First-principles data

DFT-LDA run on TlAsF6 (#148) finished: direction-averaged optical dielectric constant = 2.469, directionally averaged long-wavelength refractive index = 1.571, birefringence (n_e − n_o) = 0.023
r²SCAN run on Mn3V2O8 (#2) finished: magnetic moment = 1.15 μ_B/atom
HSE run on MgRhPdZn (#216) finished: C44 = 82.54 GPa, isotropic Poisson ratio (VRH) = 0.286, polycrystalline longitudinal sound velocity = 5.166 km/s, S-wave velocity of the polycrystalline material = 2.826 km/s, Debye temperature derived from elastic moduli = 386.5 K
PET-OMat-S+D3(BJ) (machine-learned potential) run on HgMg5S3Se3 (#156) finished: compression modulus = 53 GPa